Calculated properties

## Al3 Cu7 Ru2 (No. 119), +2% equibiaxial strain in (001)
BEEF-vdW results
net magnetic moment μ: 0.0 μ_B/atom

## Fe3 Mn1 Ni1 Pd3 (No. 25), +0.8% equibiaxial strain in (001)
PBEsol+DMFT results
maximum PM-phase persistent d-shell moment: 3.808 Bohr magnetons
largest instantaneous d-shell magnetic moment: 3.919 Bohr magnetons

## In4 Rh3 (No. 166)
LDA results
formation energy per atom: -0.4 eV/atom

## Ni6 Pd3 Pt1 (No. 6), Pm chemical order, 18% hetero-pairs
r2SCAN results
density of states within about 0.4 eV of the Fermi energy: 0.873 states/eV per atom
spin polarisation in the vicinity of the Fermi level: -64.46 %
largest local spin magnetic moment μ<sub>spin</sub>: 1.022 Bohr magnetons
relative energy taking the Pm atomic ordering with 54% unlike-species pairs as zero: -15.17 meV per atom

## Co1 Cu1 Ir1 Ti1 (No. 47)
BLYP results
density of states within about 0.2 eV of the Fermi energy: 0.704 states/eV per atom
⟨v<sub>F</sub>⟩: 2.577 10⁵ m/s
spin polarisation in the vicinity of the Fermi level: -69.43 %
largest local spin magnetic moment μ<sub>spin</sub>: 0.701 Bohr magnetons

## Sr3Tl (P4/mmm), on the lattice of Sr3Al
LDA results
remark: doubtful
density of states within about 0.2 eV of the Fermi energy: 0.970 states/eV per atom
⟨v<sub>F</sub>⟩: 2.952 10⁵ m/s

## In3Al4As4Bi3 (R3m)
HSE06 results
remark: doubtful: it includes the strain energy of another functional's geometry
formation energy per atom: -0.2 eV/atom

## Co1 Ru3 Sc2 (No. 166), uniaxial strain ε = +2% along [0001]
PBEsol+SOC results
net magnetic moment μ: 0.1 μ_B/atom

## Hg2 Rb1 Sc1 Te4 (No. 23), shear strain of +2.25% between the [010] and [100] directions
r2SCAN results
effective mass of electrons: 0.59 m₀

## Pb1 S2 Sn1 (No. 38), +2% equibiaxial strain in (001)
evGW@r2SCAN results
remark: doubtful: the k-points may have missed a band edge, or a crossing of bands
calculated E<sub>g</sub>: 1.3 eV
experiment: unstrained Pb1 S2 Sn1 (Pnma): optical gap 1.05 eV

## Cu1 Fe1 Ni6 (No. 123)
PBEsol results
density of states within about 0.2 eV of the Fermi energy: 0.942 states/eV per atom
spin polarisation in the vicinity of the Fermi level: -65.00 %
largest local spin magnetic moment μ<sub>spin</sub>: 2.723 Bohr magnetons
MAE (positive for easy axis): -0.004 meV per atom
MAE per unit volume (positive for easy-axis anisotropy): -0.065 MJ/m³
μ<sub>orb</sub> of the most magnetic element: 0.055 Bohr magnetons

## Pd3 Pt5 (No. 166)
PBEsol+DMFT results
maximum PM-phase persistent d-shell moment: 0.105 Bohr magnetons
largest instantaneous d-shell magnetic moment: 0.759 Bohr magnetons
quasiparticle mass enhancement: 1.068